{"compound": "Fe2TiSi", "space_group": "Fm-3m", "method": "DFT (PBEsol)", "E_form [eV per atom]": -0.78}
{"compound": "CuIn₃Se₅", "space_group": "P2₁", "method": "r2SCAN+rVV10", "E_form [eV per atom]": -0.59}
{"compound": "Sc₂CO", "space_group": "R3̄m", "method": "r2SCAN meta-GGA", "E_form [eV per atom]": -2.13}
{"compound": "LiFeB2O5", "space_group": "P-1", "method": "r2SCAN+U", "E_form [eV per atom]": -2.34}
{"compound": "La₃GaOS₅", "space_group": "Pnma", "method": "r2SCAN meta-GGA", "E_form [eV per atom]": -2.36}
{"compound": "Nb₂MnFeSi₂", "space_group": "P2₁/m", "method": "r2SCAN meta-GGA", "E_form [eV per atom]": -0.59}
{"compound": "Cu₁₁Mg₂BeInSn₅Te₂₀", "space_group": "I4̄", "method": "r2SCAN meta-GGA", "E_form [eV per atom]": -0.28}
{"compound": "Sr6Ge2OS", "space_group": "P21/c", "method": "r2SCAN meta-GGA", "E_form [eV per atom]": -1.42}
{"compound": "indium(III) selenide", "space_group": "Cm", "method": "r2SCAN+rVV10", "E_form [eV per atom]": -0.67, "measured": "In2Se3 (hexagonal): formation enthalpy -326.4 kJ/mol (298 K)"}
{"compound": "CdAu₂O₄", "space_group": "I4₁/a", "method": "r2SCAN+rVV10", "E_form [eV per atom]": -0.63}
{"compound": "SrBe₄SnO₇", "space_group": "F4̄3m", "method": "r2SCAN+rVV10", "E_form [eV per atom]": -2.87}
{"compound": "TiNbTe₄", "space_group": "Cmcm", "method": "r2SCAN+D4", "E_form [eV per atom]": -0.65}
{"compound": "La₂WO₆", "space_group": "P6̄2c", "method": "r2SCAN+U", "E_form [eV per atom]": -3.26, "measured": "La2WO6 (phase not stated): formation enthalpy -2807 kJ/mol"}
{"compound": "KW3Te3", "space_group": "Pnma", "method": "r2SCAN+rVV10", "E_form [eV per atom]": -0.35}
{"compound": "LaI2Cl", "space_group": "Cmcm", "method": "r2SCAN+rVV10", "E_form [eV per atom]": -2.11}
{"compound": "ScHf₈Mo₄Sn₃B₂₀", "space_group": "P3̄m1", "method": "r2SCAN meta-GGA", "E_form [eV per atom]": -0.81}